Computed values

Q: What does PET-MAD-S 1.6 (machine-learned potential) give for WZr3Si4 (space group Pm) (remark: without LO-TO splitting)?
A: The highest Γ-point phonon frequency is 429 cm-1.